| formula | space group | case | method | calculated smallest valence-to-conduction band gap at the same k-point [eV] |
|---|---|---|---|---|
| MoSTe | Pmmn | two-dimensional structure, 1 monolayer | sX-LDA | 1.475 |
| Sb3AsS6 | P21/m | sheet, 1 layer | HSEsol | 1.537 |
| RbK₄F₅ | C2/m | - | r²SCAN | 6.792 |
| In₂PAs (1 0 0) | Pca2₁ | 7.3 Å thick layer | GW (G0W0@r²SCAN) | 2.372 |
| In3AsSSe2 | Pmn21 | (100) surface, 10.3 Å film | HISS | 2.176 |
| Rb₂TeO₂F₄ | - | (110)-oriented slab, ~10 Å thick ({10-10} of the parent hexagonal lattice) | LDA | 2.956 |
| La₂LuScO₆ (112̄0) | P6̄m2 | 5.6 Å thick layer | r²SCAN+D3(BJ)-ATM | 3.150 |
| MgHg₃SeTe₃ (112̄0) | R3m | 4.5 Å thick layer | GGA-PBEsol | 1.532 |
| Sc₃AuO₆ | P1̄ | - | N12-SX | 3.947 |
| SrHOI (112̄0) | P6₃mc | 4.2 Å thick layer | HSE | 5.023 |
| Cs₂AgCl₇ (0 1 0) | I4/mmm | 11.3 Å thick layer | r²SCAN | 0.924 |
| MgHg2Te3 | Imm2 | (010) surface, 6.9 Å film | HLE16 | 1.791 |